Calculated properties

According to SevenNet-0 (machine-learned potential), Hf2InO (hafnium indium oxide) (P63/mmc, No. 194) (remark: doubtful: it relaxed to a cell whose proportions differ from the given one's by over 8%) has a formation energy of -1.3 eV/atom.

According to SCAN, Ga3AlAs4 (P3m1) (remark: doubtful: it includes the strain energy of another functional's geometry) has a formation energy of -0.4 eV/atom.

At the RPA@r²SCAN level, SrNiSeO6 (P312, No. 149) shows a formation energy of -1.4 eV/atom.

At the DFT (LDA) level, RuPdGe2Si2 (R-3m, No. 166) (remark: doubtful: it includes the strain energy of another functional's geometry) shows a formation energy of -0.2 eV/atom.

At the DFT (r2SCAN) level, the Ta-Ru-Ag compound Ta4Ru5Ag (C2/m, No. 12) shows a formation energy of -0.2 eV/atom.

At the DFT (r2SCAN) level, the Cr-Ga compound Cr7Ga3 (C2/m, No. 12) (remark: doubtful) shows a formation energy of 0.0 eV/atom.

At the DFT (LDA) level, Ba4Bi2Se (barium bismuth selenide) (I4/mmm, No. 139) (remark: doubtful: it includes the strain energy of another functional's geometry) shows a formation energy of -1.1 eV/atom.

At the PET-OMat-S (machine-learned potential) level, Na2SnS2Te (Imm2) shows a formation energy of -0.7 eV/atom.

According to r²SCAN+rVV10, the Ir-Co-Pt compound IrCo6Pt (P-6m2, No. 187) has a formation energy of -0.1 eV/atom.

At the PBEsol+D3(BJ) level, RbAgSiF6 (P312, No. 149) shows a formation energy of -2.6 eV/atom.

At the DFT (PBEsol) level, the La-Zn-Al-Sn compound LaZnAl2Sn (I4mm, No. 107) shows a formation energy of -0.4 eV/atom.

At the SevenNet-0 (machine-learned potential) level, CuIn2PSe2 (I-4m2, No. 119) shows a formation energy of -0.4 eV/atom.

According to DFT (PBEsol), Pb3Cd2S5 (lead cadmium sulfide) (R-3m, No. 166) has a formation energy of -0.5 eV/atom.

At the hybrid DFT (HSE06) level, BaSrAl4O8 (barium strontium aluminum oxide) (P-31m, No. 162) shows a formation energy of -3.2 eV/atom.

At the LAK level, Pb4BiSbBr2 (P-1, No. 2) (remark: doubtful: it includes the strain energy of another functional's geometry) shows a formation energy of -0.5 eV/atom.

According to PET-OMat-S (machine-learned potential), W2VSnS8 (tungsten vanadium tin sulfide) (P3m1, No. 156) (remark: doubtful: it includes the strain energy of another functional's geometry) has a formation energy of -0.5 eV/atom.

At the RPA@r²SCAN level, LiPd2Sb (lithium palladium antimonide) (Fm-3m, No. 225) shows a formation energy of -0.6 eV/atom.

According to AM05, the Zr-Tl compound Zr5Tl (Amm2, No. 38) (remark: doubtful: it includes the strain energy of another functional's geometry) has a formation energy of 0.0 eV/atom.

According to DFT (LDA), NaCu3ZrSe2S2 (Cmm2, No. 35) has a formation energy of -0.7 eV/atom.

At the DFT (r2SCAN) level, Ni2BrCl3 (P1, No. 1) (ordered P1 structure with 36% unlike-atom pairs) (remark: doubtful: it includes the strain energy of another functional's geometry) shows a formation energy of -0.6 eV/atom.

At the PET-OMat-S (machine-learned potential) level, Zn2Ge3 (C2/m) shows a formation energy of 0.2 eV/atom.

At the hybrid DFT (HSE06) level, In3AlN3As (P3m1, No. 156) (remark: doubtful: it includes the strain energy of another functional's geometry) shows a formation energy of -0.1 eV/atom.

According to hybrid DFT (HSE06), Ba4Zn2Al (R-3m) has a formation energy of -0.1 eV/atom.

According to AM05, TaGe (tantalum germanide) (P63/mmc, No. 194) (remark: doubtful: it includes the strain energy of another functional's geometry) has a formation energy of -0.2 eV/atom.

According to DFT (r2SCAN), Sc2VAlO6 (scandium vanadium aluminum oxide) (R3, No. 146) has a formation energy of -3.4 eV/atom.

According to vdW-DF, Hf2Si3N5 (I4/mmm) (remark: doubtful: it includes the strain energy of another functional's geometry) has a formation energy of -0.6 eV/atom.

According to DFT (LDA), Hf3Zr3CoSb2 (hafnium zirconium cobalt antimonide) (P-62m, No. 189) has a formation energy of -0.6 eV/atom.

According to DFT (PBEsol), Au2HgSiS3Te (Cm, No. 8) has a formation energy of -0.2 eV/atom.

At the SevenNet-0 (machine-learned potential) level, Hf4MgN2Se (P-6m2, No. 187) shows a formation energy of -1.2 eV/atom.

At the DFT (r2SCAN) level, CaCuPH (P63mc, No. 186) shows a formation energy of -0.6 eV/atom.

According to DFT (r2SCAN), C12H14N4O6Hg (P-1, No. 2) (remark: doubtful: it includes the strain energy of another functional's geometry) has a formation energy of -0.4 eV/atom.

At the DFT (r2SCAN) level, cadmium orthogermanate (Pbam, No. 55) shows a formation energy of -1.5 eV/atom.